Simulation summary

Task: estimate the r2SCAN meta-GGA result for orthorhombic MgP2 [Cmce].
Answer: calculated maximum gap around the Fermi energy 0.991 eV and calculated energy gap between occupied and unoccupied states 0.991 eV

Task: estimate the r2SCAN+D4 result for triclinic BaCuP2O7 [P-1].
Answer: calculated maximum gap around the Fermi energy 3.080 eV and calculated energy gap between occupied and unoccupied states 1.505 eV

Q: What does HSE06 hybrid DFT give for triclinic Ge8Ru2AsP7 [P1] (two widely spaced dopants)?
A: The calculated maximum gap around the Fermi energy is 1.891 eV and the calculated energy gap between occupied and unoccupied states is 1.891 eV.

Task: estimate the HSE06 hybrid DFT result for a neutral Se monovacancy (site 6 of 7) in rhombohedral CdZn6Se7 [R3m] (42-site supercell).
Answer: calculated maximum gap around the Fermi energy 2.040 eV and calculated energy gap between occupied and unoccupied states 2.040 eV